DFT results

r2SCAN+rVV10 predicts that ZrO₂ in the tetragonal P42/nmc phase with 12.5% aluminum and 6.25% tungsten substitution on the cation sublattice (σ = 0, single SQS configuration, Zr₂₆Al₄W₂O₆₄) (remark: this method missed its lab check; the tetragonal cell is distorted, and is tetragonal only on average) has an energy relative to the monoclinic phase of -11.0 meV per formula unit.